Computed values

freestanding (011)-oriented Hf$_{0.5}$Zr$_{0.5}$O$_2$ thin film 4 cation layers thick, cut from the ferroelectric orthorhombic Pca2_1 phase, polar direction c, Hf/Zr/Hf/Zr plane sequence, per 37 Å² cell the positive face gains 1 F⁻ and the negative face has as many O replaced with F by r2SCAN+rVV10 (remark: not checked against measurements) -> surface stress along the cell's 5.25 Å edge (positive if tensile) -0.69 N/m, surface stress perpendicular to the cell's 5.25 Å edge (positive if tensile) 3.32 N/m, magnitude of the shear surface stress along the cell's 5.25 Å edge 0.01 N/m